Simulation summary

| crystal | symmetry | case | theory | remark | result | measured |
|---|---|---|---|---|---|---|
| WS2 | - | sheet, +0.8% biaxial strain in its plane | Stillinger-Weber (force field) | without LO-TO splitting | highest optical phonon frequency at Γ 487 cm⁻¹ | - |
| ordered In0.75Ga0.25S | - | nanosheet | MS2 | - | computed smallest direct gap 2.379 eV | - |
| orthorhombic ErMn2As2 | No. 63 | - | PBE | - | volume per atom 20.4 A^3/atom | - |
| tetragonal RuMo4 | No. 139 | external pressure of 3 GPa | LAK | - | DOS within ~0.2 eV of E_F 0.610 states/eV per atom | - |
| tetragonal PtPdSi | No. 129 | - | r²SCAN | - | DOS within ~0.4 eV of E_F 0.308 states/eV per atom | - |
| L12 PtNi3 | - | - | PBE | - | total magnetic moment per atom 0.62 Bohr magnetons per atom | saturation moment per atom = 0.415 μB (Cu3Au type, 0 K, ordered state) |
| InAs | - | +1.5% [111] uniaxial strain | PBEsol | - | lowest optical-branch frequency at the BZ center (negative for an imaginary mode) 205.4 cm⁻¹ | - |
| W8CoNiSi2 | P422 | -4.5% biaxial strain in the (001) plane | MACE-MPA-0 (machine-learned potential) | - | strain energy per atom 103.8 meV atom⁻¹; mean in-plane stress σ_∥ (positive = tensile) -27.57 GPa | - |
| hexagonal NbCu | No. 187 | - | PBEsol | - | volume per atom 14.8 A^3/atom | - |
| InGaS2 | P-3m1 | -0.75% biaxial strain in the (0001) plane | PBE+D3(BJ) | - | unit-cell edge length a 3.695 Å; lattice parameter c 15.94 Å; calculated density 4.380 g/cc; mean nearest-neighbour distance 2.434 Å; shortest center-to-vertex distance in the Ga coordination polyhedron 2.376 Å; largest Ga–ligand distance in the first coordination shell 2.624 Å | - |
| pyrochlore Cd2Sb2O7 | - | +2% [001] uniaxial strain | PBE+D3 | - | computed energy band gap 0.29 eV | - |
| Zr2SiGe | Pmn21 | - | PBEsol | - | unit-cell edge length a 3.823 Å; b 6.995 Å; lattice parameter c 5.323 Å; calculated density 6.606 g/cc; mean nearest-neighbour distance 2.630 Å; shortest center-to-vertex distance in the Zr coordination polyhedron 2.717 Å | - |
| orthorhombic Fe2GaO4 | No. 74 | +2.4% (001) biaxial strain | PBE | - | largest O–ligand distance in the first coordination shell 2.104 Å; (001) out-of-plane strain -2.841 % | - |
| rhombohedral ordered ZnS0.8Se0.2 | No. 160 | -2% [0001] uniaxial strain | Stillinger-Weber (force field) | - | volume per atom 20.3 A^3/atom | - |
| rhombohedral Sb2Se2Te | No. 166 | +3% biaxial strain parallel to (0001), zero out-of-plane strain | PBE+D3(BJ) | - | strain energy per atom 16.18 meV atom⁻¹; mean in-plane stress σ_∥ (positive = tensile) 2.937 GPa | - |
| MgCdS2 | P3m1 | - | PBE | - | volume per atom 24.6 A^3/atom | - |
| hexagonal Sc2InGaO6 | No. 187 | - | PBEsol | - | direction-averaged hole mass m_h (harmonic mean) 1.099 m0 | - |
| orthorhombic HfTa2Si6 | No. 21 | - | LAK | - | DOS within ~0.2 eV of E_F 0.190 states/eV per atom | - |
| monoclinic Mo3CrN4 | No. 10 | - | revPBE | doubtful: it includes the strain energy of another functional's geometry | ΔH_f -0.26 eV per atom | - |
| RuTi | Pm-3m | on the lattice of RuZr | PET-OMAD-S (machine-learned potential) | without LO-TO splitting | highest optical phonon frequency at Γ 126 cm⁻¹ | - |
| ordered MoS1.5Se0.5 | - | nanosheet | PBEsol | - | computed energy band gap 1.73 eV | - |
| monoclinic ordered InTe0.5Se0.5 | No. 8 | -3.6% (001) biaxial strain | PBE+D3(BJ) | - | largest In–ligand distance in the first coordination shell 2.816 Å; (001) out-of-plane strain 2.666 % | - |
| ZnO | F-43m | - | PBE | - | mean nearest-neighbour distance 2.004 Å; unit-cell edge length a 4.629 Å; avg. NN distance at the Zn site (4 neighbors) 2.004 Å | a = 4.463 Å (zinc blende) |
| brucite MgH2O2 | No. 164 | [0001]–[1-100] shear strain: +2.25% | PBE+D3(BJ) | - | strain energy per atom 0.364 meV atom⁻¹; shear stress 0.650 GPa | - |